We ran r2SCAN+rVV10 on the reaction O-H* + Ta(OMe)5 → O-Ta(OMe)4* + MeOH (first ligand exchange) on α-cristobalite SiO2(101) with 4.9 single silanols per nm² (1.63 nm² cell) and found that its d_Ta–O (newly formed bond, final state) is 1.94 Å.